Simulation summary

| Crystal | Symmetry | System | Method | Remark | Result |
|---|---|---|---|---|---|
| 1L-Al2O3 (α-In2Se3 type) | - | geometry optimized from a polar guess, CN 4 metal at the bottom and CN 6 metal at the top | HSE06 on r²SCAN+rVV10 geometries | not checked against measurements; another form is lower than the polar one | OOP 2D polarization (positive when pointing up) -37.38 pC/m; vacuum-to-vacuum electrostatic potential step (top minus bottom) -4.222 V |
| CH2* dissociation to CH* + H* at the (100) surface of iridium | - | - | rev-vdW-DF2 | - | C-H separation at the saddle point for the dissociating bond 1.45 angstrom; transition-state imaginary-mode wavenumber with immobile slab atoms, sign dropped 574 1/cm; q_Bader(ads) at the TS -0.34 e; ZPE correction to E_a,fwd -0.17 eV |
| amorphous In-Ga-Zn oxide (In:Ga:Zn = 1:3:2) | - | O atom (bonded to 2 Ga and 1 Zn; 1.96 Å from the defect) at interstitial H (charge -1; as a hydroxyl; nearest metals Zn at 2.6 Å, Zn at 2.7 Å, Ga at 2.7 Å, In at 2.8 Å and Ga at 2.9 Å) | r2SCAN meta-GGA | not checked against measurements; a learned potential made the glass; metals trap two of the electrons, and in HSE06 such forms are almost never as stable as charge +1; without the cell's charged background, about 0.2 eV higher per unit of positive charge; with the core hole its sign may differ | initial-state contribution to the O 1s binding energy shift from the average over O atoms in the defect-free film 0.21 eV; initial-state chemical shift of the O 1s XPS binding energy from the same atom's defect-free value 0.14 eV |
| aqueous cleavage of the Si-N bond of SiCl(OH)2-NHSiH3 (a cluster model of nitride with leftover Cl) by HF with H3PO4 | - | associative reaction path, 1 M etchant as a preformed complex, 3 added explicit waters | r²SCAN-D4/SMD//B3LYP-D4 | this method missed its lab check; in ωB97M-V/SMD it lies below a neighboring minimum, so is no barrier from that side | Gibbs free energy difference ΔG at 25 °C of transition state 1 (Si-O formation accompanied by H transfer) with respect to the sum of the isolated reactants 38.7 kJ mol⁻¹; relative Gibbs energy of TS2 (hydrogen transfer, 25 °C, separated reactants as zero) 37.1 kJ mol⁻¹ |
| diamond-cubic Ge | Fd-3m | platinum on a lattice site (PtGe), at the measured lattice, charge -1, spin 1/2, about Cs symmetry, nucleus: Ge with 4 Ge at 2.45 Å, 6.26 Å from the atom with the most spin, mean of 2 alike | r²SCAN on HSE06 geometries | sensitive to the k-mesh | ∫(ρ↑ − ρ↓) dV over the atom's Voronoi cell 0.013 electrons |
| Al(N(CH3)3)* → Al* + N(CH3)3* on Al-terminated Ni2Al3(10-11) | - | - | optB88-vdW//rev-vdW-DF2 | the same calculation in rev-vdW-DF2 missed its lab check | activation energy (E_a) relative to the adsorbed reactant state 0.65 eV |
| gas-phase dissociation Sn(dmae)2 → Sn(dmae) + dmae | - | dmae: 2-dimethylaminoethoxo | ωB97M-V//ωB97X-D3(BJ) | not checked against measurements | D_0 4.07 eV |
| clean In0.5Ga0.5As(110) slab | - | N atom (bonded to 2 C, and to Ga of the surface) of intact adsorbed pyridine, adsorption density 0.69 nm⁻² | r²SCAN on r²SCAN+rVV10 geometries | the alloy is an ordered stand-in; less sure, as electrons probably drifted into a level that the hole pulls down | Q_Bader of N (final state, incl. core-hole charge) -1.25 e; adsorbate Bader electron gain in the core-hole state (overstates charge transfer) 0.46 |